Simulation summary

compound, space group, system, method, remark, result
Cu2Lu, Imma, -, r2SCAN, not checked against measurements, G/A (ballistic) across (001) 0.540 ×10¹⁵ S/m²; G/A (ballistic) across (100) 0.776 ×10¹⁵ S/m²; G/A (ballistic) across (010) 0.536 ×10¹⁵ S/m²; G/A (ballistic) across (110) 0.764 ×10¹⁵ S/m²; G/A (ballistic) across (101) 0.727 ×10¹⁵ S/m²; G/A (ballistic) across (011) 0.542 ×10¹⁵ S/m²
Ta3B4, Immm, -, r²SCAN + spin-orbit coupling, not checked against measurements, G/A (ballistic) across (001) 0.581 ×10¹⁵ S/m²; G/A (ballistic) across (100) 0.750 ×10¹⁵ S/m²; G/A (ballistic) across (010) 0.676 ×10¹⁵ S/m²; G/A (ballistic) across (110) 0.683 ×10¹⁵ S/m²; G/A (ballistic) across (101) 0.744 ×10¹⁵ S/m²; G/A (ballistic) across (011) 0.671 ×10¹⁵ S/m²
Pd2Lu7Te2, Imm2, "at the r2SCAN equilibrium geometry, lattice constants ordered a < c < b", PBEsol, -, G/A (ballistic) across (111) 0.407 ×10¹⁵ S/m²
Li2Sn5, P4/mbm, r2SCAN structure, HSE06, -, G/A (ballistic) across (001) 0.658 ×10¹⁵ S/m²; G/A (ballistic) across (100) 0.708 ×10¹⁵ S/m²; G/A (ballistic) across (110) 0.646 ×10¹⁵ S/m²; G/A (ballistic) across (101) 0.686 ×10¹⁵ S/m²; G/A (ballistic) across (111) 0.711 ×10¹⁵ S/m²
Rh4La3Ge4, Immm, "relaxed using the r2SCAN functional, a the shortest axis and c the longest", r2SCAN, -, G/A (ballistic) across (001) 0.181 ×10¹⁵ S/m²; G/A (ballistic) across (100) 0.388 ×10¹⁵ S/m²; G/A (ballistic) across (010) 0.350 ×10¹⁵ S/m²; G/A (ballistic) across (110) 0.366 ×10¹⁵ S/m²; G/A (ballistic) across (101) 0.387 ×10¹⁵ S/m²; G/A (ballistic) across (011) 0.347 ×10¹⁵ S/m²
Sn4AuNi2, R-3m, -, LAK, not checked against measurements, G/A (ballistic) across (0001) 0.370 ×10¹⁵ S/m²; G/A (ballistic) across (10-10) 0.623 ×10¹⁵ S/m²; G/A (ballistic) across (11-20) 0.602 ×10¹⁵ S/m²; G/A (ballistic) across (10-11) 0.621 ×10¹⁵ S/m²; average Sharvin conductance per unit area over all plane orientations 0.529 ×10¹⁵ S/m²